First-principles data

* Sn_Al at the (211) twin boundary in θ-CuAl2, 1 solute atom per 0.74 nm²: PBEsol (remark: not checked against measurements) Rice-Wang change in the work of separation per solute atom (negative if embrittling) (solute left where the cleavage finds it) -0.30 eV
* Al at a Σ = 5 (001) twist boundary in fcc Cu, 1 solute atom per 0.64 nm²: RPBE (remark: only its sign in r2SCAN was checked against measurements) Rice-Wang change in the work of separation per solute atom (negative if embrittling) (solute at its most stable site on either fracture surface) 0.13 eV
* interstitial oxygen at the Σ = 11 (113)[1-10] symmetrical tilt grain boundary in fluorite-type CoSi2, 1 solute atom per 0.94 nm²: RPBE (remark: not checked against measurements; the fracture surfaces are metastable) Rice-Wang change in the work of separation per solute atom (negative if embrittling) (solute at its most stable site on either fracture surface) -1.77 eV
* S-for-Si substitution at the Si-terminated CoSi2(111)/Ta-terminated TaN(0001) (WC-type) CSL interface, solute coverage 1 atom per 0.86 nm², 7:12 coincidence cell, 10.9° rotation, TaN strained -2.2% and -2.2%: RPBE (remark: the same calculation in r2SCAN missed its lab check; an idealized interface, with no sites tried inside the TaN; the conductor would break within itself first) Rice-Wang change in the work of separation per solute atom (negative if embrittling) (solute on the CoSi2 fracture surface) -0.98 eV
* Cl at the coincidence boundary between Ir (111) and hexagonal wurtzite AlN (000-1) terminated by N, solute coverage 1 atom per 0.77 nm², 4:3 coincidence cell, 30° rotation, AlN strained 1% and 1%: PBEsol (remark: the same calculation in r2SCAN missed its lab check; an idealized interface, with no sites tried inside the AlN) Rice-Wang change in the work of separation per solute atom (negative if embrittling) (solute on the Ir fracture surface) -3.79 eV
* Zr at the Σ5 (210)[001] symmetric tilt grain boundary in bcc Mo, one solute atom per 0.89 nm²: r2SCAN (remark: only its sign was checked against measurements) Rice-Wang change in the work of separation per solute atom (negative if embrittling) (solute at its most stable site on either fracture surface) -0.54 eV, change in the work of separation per area (solute at its most stable site on either fracture surface) -0.10 J/m²
* As in place of Si at the MoSi2(110) (tetragonal) / TaN(0001) (WC-type, Ta-terminated) coincidence interface, solute coverage 1 atom per 0.71 nm², 4:9 coincidence cell, 0.1° rotation, TaN strained 2.8% and 2.5%: PBEsol (remark: the same calculation in r2SCAN missed its lab check; an idealized interface, with no sites tried inside the TaN; the conductor would break within itself first) Rice-Wang change in the work of separation per solute atom (negative if embrittling) (solute on the TaN fracture surface) -1.83 eV
* Ti substituting for Ru at the Σ3 (111)[1-10] symmetric tilt grain boundary in RuAl with the CsCl structure, 1 solute atom per 0.62 nm²: RPBE (remark: not checked against measurements; the fracture surfaces are metastable) Rice-Wang change in the work of separation per solute atom (negative if embrittling) (solute at its most stable site on either fracture surface) -1.74 eV